According to r²SCAN+rVV10, BiSn4Te7 (space group P-3m1, no. 164) has a mean imaginary dielectric constant ε₂ due to interband transitions at wavelengths of 800 to 2500 nm of 20.
At the r2SCAN meta-GGA level, Ba3CaPt (space group Pm-3m, no. 221) shows a mean imaginary dielectric constant ε₂ due to interband transitions at wavelengths of 800 to 2500 nm of 25.
At the r2SCAN meta-GGA level, PaIr3 (space group Pm-3m) shows a calculated SOC-corrected band gap of 0.00 eV.
At the r2SCAN meta-GGA level, CMg23Pr6 (space group Fm-3m, no. 225) shows a praseodymium 5d density of states at the Fermi energy per eV per praseodymium atom of 1.69 and a carbon 2p density of states at the Fermi energy per eV per carbon atom of 0.15.
At the r2SCAN meta-GGA level, Ir4Si3Sn (space group Pm, no. 6) shows an absorption cross section per unit volume of a small sphere in water from 400 to 700 nm of 10 μm²/μm³ and an absorption cross section per unit volume of a small sphere in water from 700 to 1350 nm of 7.4 μm²/μm³.
At the HSE06 hybrid DFT level, AgGa2LiTe4 (space group I-4, no. 82) shows a calculated minimum direct energy gap of 1.98 eV, a calculated SOC-corrected band gap of 1.73 eV and a calculated E_g^dir (with SOC) of 1.73 eV.
According to r2SCAN meta-GGA, AuFePd4 (space group Pmmm, no. 47) has a DOS(E_F) (with SOC) of 0.54 per eV per atom.
At the r2SCAN meta-GGA level, Cu3F5O (space group P-1, no. 2) shows a calculated energy band gap of 0.00 eV.
According to r2SCAN meta-GGA, La2Ni3 (space group Cmcm) has a nearest-neighbour Ni–Ni distance of 2.34 angstrom and a NN La–Ni separation of 2.89 angstrom.
According to r2SCAN meta-GGA, Au4Ba2BiIn3 (space group P-4m2, no. 115) has a main component V_zz of the EFG tensor at Ba of -1.58 ×10²¹ V/m², an EFG asymmetry parameter η at the Ba site of 0.32, a magnitude of C_Q(Ba) of 9.04 MHz, a highest ν_NQR(Ba) of 4.60 MHz, a main component V_zz of the EFG tensor at Bi of -39.5 ×10²¹ V/m² and an EFG asymmetry parameter η at the Bi site of 0.00.
At the r²SCAN+U level, F4LiV (space group P2/c, no. 13) shows an effective valence band density of states (300 K) of 3.1e+21 cm⁻³ and a VB1–VB2 splitting in the spin channel of the VBM of 0.00 eV.
According to r2SCAN meta-GGA, TiMnB (space group P-62m) has an imaginary part of the interband dielectric function at 3 eV of 20 and an imaginary part of the interband dielectric function at 5 eV of 10.